{"compound": "180° domain wall on the (010) plane of Pca2_1 ZrO2", "system": "with the tetragonal pattern kept and the polar layers in register", "method": "r2SCAN+rVV10", "mean bond length of Zr (inside a domain) [Å]": 2.160, "mean bond length of Zr (at the wall) [Å]": 2.240, "mean bond length of Zr (at the moving wall's transition state) [Å]": 2.183}
{"compound": "180° domain wall on the (110) plane of Pca2_1 Hf0.5Zr0.5O2", "system": "with the tetragonal pattern kept and the polar layers shifted by half a cell, cations ordered in planes that alternate along a", "method": "r2SCAN+rVV10", "mean bond length of Zr (inside a domain) [Å]": 2.159, "mean bond length of Hf (inside a domain) [Å]": 2.144, "mean bond length of Hf (at the wall) [Å]": 2.173, "mean bond length of Zr (at the wall) [Å]": 2.186, "mean bond length of Zr (at the moving wall's transition state) [Å]": 2.178, "mean bond length of Hf (at the moving wall's transition state) [Å]": 2.163}